Simulation summary

| formula | case | functional | remark | E_bind of H (isolated-atom reference, positive = stable against loss of the atom), same charge 0 with and without the atom [eV] |
|---|---|---|---|---|
| Si vacancy with added H near the interface of SiO2 on the polar faces of 4H-SiC | 3.2 Å from the SiO2/4H-SiC(0001) Si-face interface (interface 1), on the 4H-SiC side | HSE06 | one site in one model; the defect moves or rebonds away from this site; a broken-symmetry spin state; not checked against measurements | 4.14 |